DFT results

Task: estimate the optB88-vdW//rev-vdW-DF2 result for bond scission in SiFI* yielding SiI* + F* on Si-terminated HfSi(210) (axes chosen so that b < c < a) (remark: not checked against measurements).
Answer: energy of reaction with all species adsorbed separately -0.35 eV

Q: What does optB88-vdW//rev-vdW-DF2 give for the reaction Ni(tmeda)Cl2* → NiCl2* + tmeda* on Ni/Si-terminated NiSi(111) precovered with 2.6 H per nm² (1.54 nm² cell, tmeda: tetramethylethylenediamine) (remark: the same calculation in rev-vdW-DF2 missed its lab check on clean surfaces' barriers; an adsorbed state may be short-lived; the path may rise further; only an estimate, as no saddle converged)?
A: The reaction barrier measured from the adsorbed reactant is 0.29 eV.

Q: What does r²SCAN give for Co at the coincidence interface of Cu(111) with Mo(110) (substituting on the most open Cu site, one solute atom per 1.11 nm², matched at 10:8 surface cells, rotated by 5.3°, Mo strained by 0.3% and -1.7%) (remark: not checked against measurements; an idealized interface, with no sites tried inside the Mo)?
A: The solute segregation energy, referenced to a substitutional site in bulk Cu (negative values favour segregation) is -0.21 eV.

Task: estimate the RPBE//rev-vdW-DF2 result for the Cl-loss step SiH2Cl* → SiH2* + Cl* on the ScSi(010) slab (Sc/Si-terminated, bulk cell edges c < a < b).
Answer: reaction barrier measured from the adsorbed reactant 0.02 eV

Q: What does PBEsol on HSE06 geometries give for a complex of carbon on the oxygen site and the copper interstitial in alpha-alumina (charge +1, spin 1, about C1 symmetry, nucleus: Al with 5 O at 1.84 to 2.10 Å and 1 C at 1.97 Å, 1.97 Å from the atom with the most spin) (remark: the isotropic part lacks core polarization)?
A: The ²⁷Al Fermi contact coupling A_iso is 13.8 MHz and the b(²⁷Al) = (A∥ − A_iso)/2 is 3.10 MHz.

Q: What does r²SCAN ΔSCF on r²SCAN+rVV10 geometries give for a C atom (in CHO2, which has no bond to the surface; bonded to H and 2 O) of reacted HCOOH (split into CHO2 (with no bond to the surface) and H (on N)) on GaN(0001) with NH3 adsorbed on a quarter of the first-layer Ga atoms and NH2 on all the others (0.95 nm⁻² coverage) (remark: not checked against measurements; the slab has an unscreened polarization field; other products may be lower; less sure, as electrons probably drifted into a level that the hole pulls down)?
A: The C 1s core-level binding energy shift ΔEB referenced to C coordinated by H and 2 O in the free HCOOH molecule is -4.08 eV and the final-state effect on the C 1s BE shift, referenced to C bonded to H and 2 O in the gas-phase HCOOH molecule is -1.81 eV.

Q: What does transition-state theory on RPBE with r²SCAN+rVV10's prefactor give for a single In adatom on Ta(100) (remark: the same calculation in r2SCAN+rVV10 missed its lab check on barriers)?
A: The k_hop per path along the easiest direction (T = 25 °C) is 2.7 s⁻¹, the k_hop per path along the easiest direction (T = 100 °C) is 710 s⁻¹, the k_hop per path along the easiest direction (T = 250 °C) is 420000 s⁻¹ and the k_hop per path along the easiest direction (T = 400 °C) is 1.4e+07 s⁻¹.

Q: What does RPBE//rev-vdW-DF2 give for the reaction SiH2Cl2* → SiH2Cl* + Cl* on Co/Si-terminated CoSi(100) precovered with 3.2 Me-amd per nm² (1.56 nm² cell, Me-amd: N,N'-dimethylacetamidinate) (remark: the layer has a lower arrangement that the search missed; it binds differently on the clean surface; the clean surface's cell may differ in width)?
A: The transition-state destabilisation relative to the clean surface, both energies referenced to the gas (positive = less stable) is 2.48 eV.

Task: estimate the HSE result for an O vacancy with added Cl near the interface of amorphous HfO2 on amorphous SiO2 (1.2 Å into the amorphous HfO2 from interface 1) (remark: one site in one model; this method missed its lab check).
Answer: isotropic HFCC (177Hf) of the atom with the largest spin population, charge state 0 233.2 MHz

Q: What does PW6B95-D3(BJ)//ωB97X-D3(BJ) give for the gas-phase protonolysis Ti(CH3CH(CH3)O)4 + HCOOH → Ti(CH3CH(CH3)O)3(HCOO) + CH3CH(CH3)OH (remark: the same calculation in ωB97M-V missed its lab check on transition metals' reaction enthalpies)?
A: The enthalpy of reaction at 298 K is -5.3 kJ/mol.

Task: estimate the HSE result for a Ga atom (bonded to 1 H at 1.55 Å and 3 N at 1.98 to 1.99 Å; bonded to the added H; 0.7 Å into the Al0.25Ga0.75N from the interface at the metal face (0001) of Al0.25Ga0.75N) at interstitial H (charge -1; 0.9 Å into the amorphous Si3N4 from the interface at the metal face (0001) of Al0.25Ga0.75N) in a stack of Al0.25Ga0.75N with Si3N4 films on its polar faces (remark: one small model of the interface; a bond of the stack has broken).
Answer: ground-state Ga partial charge from intrinsic atomic orbitals 0.64 e

Q: What does r²SCAN+rVV10 give for the reaction Hf* + CH3CN(g) → Hf(CH3CN)* at a top Hf atom (originally bonded to 6 F; already out on the surface, 6.3 Å from its lattice site) on fluorinated monoclinic HfO2(-111), with 18.3 F per nm² (in a rebuilt form of the surface, 1.31 nm² cell) (remark: not checked against measurements; the surface has many rebuilt forms, and lower ones may exist; the surface is metastable, as it has a lower form)?
A: The ligand uptake energy (negative = exothermic) is -1.37 eV.